At the HSE06-D3(BJ)//r2SCAN+rVV10 level, the reaction O-H* + AlMe2(OiPr) → O-AlMe2* + iPrOH (AlMe2(OiPr) = isopropoxodimethylaluminium) at a full inhibitor layer of acetylacetone (enol) (bound by Hacac + OH* → C5H7O2* + H2O; 3.6 per nm²) on a-Al<sub>2</sub>O<sub>3</sub> with an OH site density of 7.2 sites/nm² (1.11 nm² cell) (remark: not checked against measurements; one patch of a glass that a learned potential made; the slab has a lower form) shows a TS energy relative to separated reactants of 0.75 eV, an activation energy E<sub>a</sub> referenced to the adsorbed state of 2.32 eV, a transition-state destabilization by the inhibitor (positive if raised), inhibited minus uninhibited surface at their respective best sites of 3.16 eV, a reaction energy from the separated reactants to the adsorbed products of -0.47 eV and a ΔE<sub>r</sub> for non-interacting reactants going to non-interacting products of -0.92 eV.
At the GGA-PBEsol level, the Al adatom on Al-terminated D022 Al3Ti(101) (ideal cut, lowest-energy termination) (remark: the same calculation in r2SCAN missed its lab check on pure metals' adatoms) shows a diffusion barrier E<sub>m</sub> along [010] of 0.45 eV, a total activation energy of diffusion (E<sub>form</sub> + E<sub>mig</sub>) in the [010] direction, stoichiometric crystal at 300 °C of 1.11 eV, an energy barrier to migration at right angles to [010] of 0.47 eV and an E<sub>a</sub> of diffusion ⊥ [010], formation energy included, stoichiometric crystal at 300 °C of 1.12 eV.
According to r2SCAN + Boltzmann transport with a constant mean free path, Ca<sub>6</sub>Cu<sub>2</sub>Sn<sub>7</sub> (C2/m) (r2SCAN structure, axes b < c < a) (remark: not checked against measurements) has a [ρ(B) − ρ(0)]/ρ(0) (orbital, B ⊥ J, mean of three axes, Bλ = 100 T nm) of 3.6 %, a [ρ(B) − ρ(0)]/ρ(0) (orbital, B ⊥ J, mean of three axes, Bλ = 1000 T nm) of 89 %, a longitudinal orbital magnetoresistance Δρ/ρ at Bℓ = 100 T nm, averaged over three axes of 1.8 % and a longitudinal orbital magnetoresistance Δρ/ρ at Bℓ = 1000 T nm, averaged over three axes of 24 %.
At the PBEsol + Landauer transport level, the L10 TiAl(101) / 7 atomic planes of Ta-terminated rock-salt TaN(111) / L10 TiAl(101) junction (listed from the bottom up, matched at 8:13:8 surface cells, strained by up to 1.2%, each crystal's close-packed rows turned from the last one's by 14° then 14°, the two leads aligned) (remark: the same calculation in r2SCAN missed its lab check on sharp joins of pure metals; an idealized interface; its magnetic state is unsure) shows a spin-up areal resistance of 4.93 fΩ m² and a specific resistance for spin-down electrons of 4.93 fΩ m².
At the r2SCAN+rVV10 level, atomic H adsorbed on bare bixbyite In2O3(111) (coverage 0.56 per nm²) (remark: a self-trapped state could be lower; the gap nearly closes, so it's sensitive to the cell and method) shows a ΔE<sub>c</sub>,nl on adsorption (nonlocal dispersion term) of -0.06 eV, a zero-point energy change upon adsorption (ΔZPE) of 0.31 eV and a highest adsorbate harmonic frequency of 3685 1/cm.
At the r2SCAN with semicore states level, an O atom (bonded to 2 In and 1 Ga at 1.86 to 2.12 Å) in amorphous In-Ga-Zn-O (In:Ga:Zn = 2:1:2) (defect-free, quenched sample 2) (remark: such values missed their lab check; a learned potential made the glass) shows a ¹⁷O quadrupole coupling C_Q (eQV_zz/h) of 4.45 MHz.
According to scalar-relativistic r2SCAN, an isolated system of one neutral germanium atom and one neutral osmium atom (lowest electronic state found, relative to the separate atoms) (remark: not checked against measurements; lacks spin-orbit coupling, which matters here) has a potential energy of interaction with the atoms 1.6 Å apart of 7.570 eV, a potential energy of interaction with the atoms 1.8 Å apart of -0.441 eV and a potential energy of interaction with the atoms 2 Å apart of -3.409 eV.
At the RPBE ΔSCF on r2SCAN+rVV10 geometries level, a surface Al atom (bonded to 7 Al, and to 2 O of the adsorbate; 0.1 Å above the adsorbate-free surface's top heavy atom; one of 2 alike) beside reacted O3 (split into 3 × O (on Al)) on bare Al(111) (coverage 0.91 per nm²) (remark: its lab check passed, but had no case like this; other products may be lower) shows an Al 2p3/2 BE (vs. E<sub>F</sub>, one-point calibration to experiment) of 73.55 eV and a ΔBE(Al 2p3/2) vs. the substrate peak of 0.90 eV.
According to r²SCAN, the carbon–oxygen complex (C<sub>Si</sub>–O<sub>i</sub>) in α-quartz SiO<sub>2</sub> (P3<sub>2</sub>21) (charge 0, C1 symmetry, local vibrational mode: the 3rd highest of 5, mainly a stretch of O-O, in a phonon gap) has a fraction of the mode's kinetic energy localized on the defect's O atom of 0.46, a squared amplitude of the normalized mass-weighted eigenvector on one O atom at a distance of 1.45 Å from the defect O of 0.35, a fraction of the mode's kinetic energy localized on the defect's C atom of 0.09, a normalized kinetic energy distribution (KED) weight in the mode for a neighboring O atom 1.39 Å away from the defect's C of 0.04 and a polar angle θ of the displacement relative to c (defect O) of 37 degrees.
At the r2SCAN+rVV10 level, the reaction APTES → C9H22NO3Si* + H* (by C-H scission, with the H going to the surface's N; APTES = (3-aminopropyl)triethoxysilane) on bare TiN(100) slab (1.16 nm² cell) (remark: crowded by its periodic images) shows a d<sub>TS</sub>(H–N) of the bond formed in the reaction of 1.28 Å, a C–H separation at the saddle point for the bond that breaks of 1.63 Å and a lower bound on ν<sub>imag</sub> of the transition state of 1365 1/cm.
According to RPBE ΔSCF on r2SCAN+rVV10 geometries, a C atom (in C7H9; bonded to H and 2 C, and to Ru of the surface; C-C 1.46 Å, C-surface Ru 2.15 Å) of the adsorbed product of the step Ru(EtCp)2 → Ru(EtCp)* + EtCp* on Ru(0001)-(2×2) with 0.25 ML of O in hcp sites (coverage 0.99 per nm²) (remark: its lab check passed, but had no case like this; the product may have lower forms) has a C 1s BE (vs. E<sub>F</sub>, one-point calibration to experiment) of 283.71 eV.
At the PBEsol on r2SCAN geometries level, Fe_Ga at the (111) intrinsic stacking fault in GaSb (F-43m) (charge 0) (remark: not checked against measurements) shows an E<sub>seg</sub> at the site nearest the fault plane, negative for binding of -0.058 eV.
At the transition-state theory on optB88-vdW//r2SCAN+rVV10 (no better than guessing on published processes) level, the initial uptake of bis(ethylcyclopentadienyl)ruthenium after the inhibitor bis(dimethylamino)dimethylsilane (100 Pa; a layer with a one-molecule gap in each cell wherever it stays, which leaves Co(0001) and SiOCH with none) on bare Co(0001) versus methylated amorphous SiO<sub>2</sub> (a model of SiOCH), with 2.8 Si-CH<sub>3</sub> and 1.4 OH per nm² (precursor at 10 Pa) (remark: r2SCAN+rVV10 missed its lab check on sticking probabilities; first steps on ideal surfaces, not a film's selectivity; one patch of a glass that a learned potential made; the slab may have a lower form; this approach missed its lab check on selectivity; uptake on Co(0001) may be too high; uptake on SiOCH may be too high) shows a base-10 logarithm of the uptake rate on Co(0001) relative to SiOCH at 250 °C of 14.1 and a base-10 logarithm of the uptake rate on Co(0001) relative to SiOCH at 350 °C of 11.1.
At the CCSD(T)//ωB97X-D3(BJ) level, the gas-phase ion-pair formation e⁻ + LaCl3(OH2) → LaCl2(OH2)⁺ + Cl⁻ + e⁻ (remark: not checked against measurements) shows a thermochemical threshold at 0 K of 7.26 eV.
At the r²SCAN level, Os<sub>2</sub>Al<sub>3</sub>-type Ru<sub>2</sub>Al<sub>3</sub>(110) surface with an annealed, randomly deposited O coverage of 16.1 nm⁻² (mean of 2 samples, 155 Å² surface cell) shows a d(Al–O), mean over bonds between added atoms and substrate of 1.79 Å and a d(Ru–O), mean over bonds between added atoms and substrate of 2.14 Å.
At the GGA-PBEsol level, GaN (wurtzite), Zn content 8.33% and Ge content 8.33% of cation sites (stress-free, one quasi-random Ga40Zn4Ge4N48 cell) (remark: the same calculation in HSE06 missed its lab check) shows a computed E<sub>gap</sub> (counting any defect levels) of 1.28 eV.